r²SCAN+rVV10 gives La5Bi4Te (Immm) a net magnetization of 0.0 μ_B/atom.